Simulation summary

We ran r2SCAN+rVV10 on C12H15ClO3 (P-1) and found that its elastic constant (C11) is 24.6 GPa, its elastic constant (C12) is 8.2 GPa, its elastic constant (C13) is 18.2 GPa, its elastic constant (C22) is 19.1 GPa, its elastic constant (C23) is 7.0 GPa and its elastic constant (C33) is 26.5 GPa.
We ran DFT (r2SCAN) on tetragonal rubidium sodium mercury fluoride Rb2NaHgF6 (I4/mmm) and found that its distance to the next valence band of its spin is 0.88 eV and its distance to the valence top of the other spin is 0.23 eV.
We ran DFT (r2SCAN) on orthorhombic Y(CO3)(OH) and found that its nearest neighbours (H–O) is 0.97 Å, its nearest neighbours (C–O) is 1.27 Å and its nearest neighbours (Y–O) is 2.25 Å.
We ran DFT (r2SCAN) on tetragonal intermetallic Ca2PdCu3Ga4 (P-4m2) and found that its formation energy is -0.44 eV per atom.
When Mg2Cu6Ga5 (Pm-3) is calculated with DFT (r2SCAN), the nearest neighbours (Cu–Ga) is 2.44 Å and the nearest neighbours (Mg–Cu) is 2.82 Å.
When NiCu2Au8 (C2/m) is calculated with DFT (r2SCAN), the electrons per atom (filled shells, Ni 3d) is 9.0, the band centre from the Fermi level (filled shells, Ni 3d) is -0.99 eV, the electrons per atom (filled shells, Cu 3d) is 9.8, the band centre from the Fermi level (filled shells, Cu 3d) is -2.40 eV, the electrons per atom (filled shells, Au 5d) is 9.8 and the band centre from the Fermi level (filled shells, Au 5d) is -4.54 eV.
When rhombohedral intermetallic LaNiRu2Ga4 (R-3m) is calculated with DFT (r2SCAN), the nearest neighbours (Ni–Ga) is 2.46 Å, the nearest neighbours (Ru–Ga) is 2.53 Å and the nearest neighbours (La–Ga) is 3.12 Å.
When orthorhombic intermetallic LaIn2Sn2 (Cmcm) is calculated with DFT (r2SCAN), the states at the Fermi level per eV per atom of its element (La 5d) is 0.66, the states at the Fermi level per eV per atom of its element (La 4f) is 0.16, the states at the Fermi level per eV per atom of its element (In 5s) is 0.17, the states at the Fermi level per eV per atom of its element (In 5p) is 0.26, the states at the Fermi level per eV per atom of its element (Sn 5s) is 0.060 and the states at the Fermi level per eV per atom of its element (Sn 5p) is 0.55.